Simulation summary

GFN1-xTB (tight binding) run on carborundum (SiC) (space group P3m1), at 1.5 GPa finished: electron effective mass m* = 0.60 m0 [expt.: SiC (phase not stated) at ambient pressure: electron mass = 0.6 m_e (mean value)]
DFT-PBEsol run on BiTaSc2O8 (space group I-4) finished: electron effective mass m* = 1.15 m0
mBJ run on HgPbS2 (space group P3m1), on the lattice of PbCdS2 finished: electron effective mass m* = 0.31 m0
DFT-PBEsol run on CsAsI4 (space group Cmmm) (remark: doubtful) finished: electron effective mass m* = 0.44 m0
TPSS run on ordered TlCl0.8I0.2 (space group P4/mmm) finished: electron effective mass m* = 0.30 m0
DFT (r2SCAN) run on GaTlSeTe (space group Fmmm) finished: electron effective mass m* = 0.63 m0
DFT-PBEsol run on GaInSc2O6 (space group Cm), +2.4% biaxial strain in the (001) plane, other dimensions held finished: electron effective mass m* = 0.42 m0
DFT (LDA) run on Ti2CaBaO6 (space group P4/mmm) finished: electron effective mass m* = 0.55 m0
DFT (LDA) run on TiCa2GeN4 (space group I-4), -3% biaxial strain in the (001) plane finished: electron effective mass m* = 0.95 m0
DFT-PBE run on cubic SrTiO3 (space group Pm-3m), at 7.5 GPa finished: electron effective mass m* = 0.55 m0 [expt.: SrTiO3 (Pm-3m): electron mass = 1.3 m_e (density-of-states, degenerate n-type, Schottky barrier tunnelling)]
DFT-PBEsol run on SnSiO4 (space group F-43m), at 0.5 GPa finished: electron effective mass m* = 0.48 m0
DFT-PBEsol run on LiScZr2O6 (space group C2/m) (remark: doubtful) finished: electron effective mass m* = 2.63 m0
DFT-PBE run on BiAuO2 (space group P3m1) finished: electron effective mass m* = 0.54 m0
DFT (LDA) run on Mg3ZnO4 (space group P3m1) finished: electron effective mass m* = 0.31 m0
DFT-PBEsol run on Ba2ZrPbO6 (space group P4/mmm), +2% uniaxial strain along [001], other dimensions held finished: electron effective mass m* = 0.19 m0
DFT (LDA) run on ordered W0.25Mo0.75S2 (space group P-6m2) finished: electron effective mass m* = 0.54 m0
DFT-PBE run on TaGaC2 (space group P63mc) finished: electron effective mass m* = 0.41 m0
DFT-PBEsol run on MgNaBO3 (space group C2/c) finished: electron effective mass m* = 0.46 m0
GLLB-SC run on strontium tin oxide (SrSnO3) (space group Pm-3m), at 20 GPa finished: electron effective mass m* = 0.30 m0
DFT (r2SCAN) run on cadmium metastannate (CdSnO3) (space group R32) finished: electron effective mass m* = 0.17 m0
AM05 run on KCaZrBiO6 (space group F-43m), on the lattice of KCaZrNbO6 finished: electron effective mass m* = 0.33 m0
DFT-PBE run on GaBaLiF6 (space group P-31c) finished: electron effective mass m* = 0.60 m0
DFT-PBEsol run on Sc2MgGeO6 (space group P4/mmm) finished: electron effective mass m* = 0.82 m0
DFT-PBEsol run on Ga3In2AsN4 (space group P1), +0.8% uniaxial strain along [001] (remark: doubtful: the gap is so narrow that the bands may be inverted) finished: electron effective mass m* = 0.03 m0